RPBE//r2SCAN+rVV10 run on H/Si(001)-(2×1) with rebonded SB-type steps, reaction GeH4(g) + H* → GeH3* + H2(g) (exchange with a surface group; the molecule's Ge atom gives one of its own H atoms to the leaving group, and takes the surface's) at a surface Si atom that is rebonded to a step, 4.73 nm² surface cell (remark: not checked against measurements) finished: energy of adsorption before reaction, with negative values for bound states = 0.13 eV, reaction energy ΔE, separated reactants → separated products = -0.10 eV, ΔE_rxn from the separated reactants to the adsorbed products, prior to desorption = -0.11 eV, E_des of the gaseous product = 0.00 eV
CCSD(T)//ωB97X-D3(BJ) run on electron-impact ion-pair formation from gas-phase WO(NH2)2 yielding WO(NH2)⁺ and NH2⁻ (remark: not checked against measurements; some of this molecule's thresholds have a large triples correction; a ground state's spin is unsure) finished: thermodynamic energy threshold E_thr at 0 K = 11.57 eV
LC-ωPBE-D3(BJ)/SMD//B3LYP-D4 run on the aqueous cleavage of the Si-Si bond of SiF2-Si on an edge of a ten-atom cage cut from silicon and capped with H, as on a (100) face (a cluster model of silicon) by water, 3 further explicit waters, in pure water, associative path (remark: this method missed its lab check) finished: ΔGRC relative to isolated reactants (T = 25 °C) = 28.2 kJ/mol, Gibbs free energy of the first transition state (Si-O bond formation and H transfer) relative to the separated reactants at 25 °C = 40.1 kJ/mol, ΔG for forming the first intermediate, an adduct, from the separate reactants at 25 °C = 26.4 kJ/mol, ΔG_TS2 (Si-Si breaking, T = 25 °C, relative to the free reactants) = 70.8 kJ/mol, G(INT2) − G(separated reactants) at 25 °C (bond broken, new group on the center) = 63.3 kJ/mol, G(TS3, 2 H transfers) − ΣG(isolated reactants) at 25 °C = 66.8 kJ/mol
RPBE on r2SCAN geometries run on intrinsic stacking fault (ISF) on (111) in random fcc Ag0.917Zn0.083, no segregation (remark: the same calculation in r2SCAN missed its lab check) finished: specific fault energy = 8.1 mJ/m²
ωB97M-V//ωB97X-D3(BJ) run on gas-phase dissociation InMe2(OSiH3)⁺ → InMe(OSiH3) + CH3⁺ (remark: not checked against measurements) finished: ΔE of dissociation at 0 K = 3.62 eV
HSE06 (partly with r2SCAN force constants) + T-matrix and Boltzmann transport run on GaInZnO4 [R3m, rhombohedral], Mg atom occupying an In lattice site (MgIn), orientationally averaged, ordered configuration, +1 charge state, without scattering by free carriers (remark: the same calculation in r2SCAN missed its lab check on dopants that give free carriers; the defect's scattering is probably a little low; the real, disordered material conducts heat much less well) finished: defect concentration for a 10% reduction in lattice thermal conductivity at 300 K = 2.8e+19 cm⁻³, defect concentration for a 50% reduction in lattice thermal conductivity at 300 K = 4.8e+20 cm⁻³
rev-vdW-DF2 run on CH2NH2 adsorbed on TiN(100) exposing both N and Ti atoms (remark: this method missed its lab check) finished: E_f [CH4(g)/NH3(g)/H2(g) reference] = 0.86 eV
r2SCAN + Boltzmann transport with a constant mean free path run on Al4Zr2C5 [R-3m, rhombohedral], at the r2SCAN equilibrium geometry (remark: this method missed its lab check; so anisotropic that a polycrystal's value can lie far from the mean) finished: apparent carrier concentration from the magnitude of the mean Hall coefficient at 295 K = 0.650 ×10²² cm⁻³, Hall mobility per nm of mean free path at 295 K = 2.41 cm² V⁻¹ s⁻¹